First-principles data

| compound | system | method | Au-F distance at the transition state (a bond that the reaction forms) [Å] | Au-F distance at the transition state (a bond that the reaction breaks) [Å] | lower bound on the transition state's imaginary frequency [cm-1] |
|---|---|---|---|---|---|
| Au(111) with 3.4×10¹⁴ cm⁻² F adsorbed on the terrace | etch step *AuF2 + *F → AuF3(g) (the Au is an adatom, and takes F from the terrace), lateral cell area of 1.16 nm² | r2SCAN+rVV10 | 2.07 | 3.79 | 84 |